The (110) surface plane of Ta6Ru5Rh in C2/m (8.1 Å film) was studied in r2SCAN meta-GGA, where its average distance from each atom to its closest neighbor equals 2.601 Å, its film thickness measured between the outermost atomic centers equals 7.217 Å and its shortest interatomic distance d_min equals 2.542 Å.